DFT results

compound & symmetry & functional & bulk modulus K [GPa] & expt. \\
\hline
MgZnO2 & P-4m2 & LDA & 145 & - \\
SrPtZnGa & R3m & PBEsol & 67 & - \\
In2Ga3AlAsP5 & P1 & GFN1-xTB (tight binding) & 70 & - \\
Co$_3$Pd$_2$ & #12 & SevenNet-0 (machine-learned potential) & 169 & - \\
In3AlGa2N6 & P31m & GFN1-xTB (tight binding) & 85 & - \\
Al$_2$PAs & #31 & MACE-MPA-0 (machine-learned potential) & 90 & - \\
CdMnTe2 & P-3m1 & PET-OMat-S (machine-learned potential) & 47 & Cd0.5Mn0.5Te (alloy, zincblende, F-43m): bulk modulus 40 GPa (ultrasonic) \\
LiNbO3-type magnesium metasilicate & - & MACE-MPA-0 (machine-learned potential) & 216 & MgSiO3 (perovskite, Pnma): bulk modulus 260 GPa (isothermal, approximate value) \\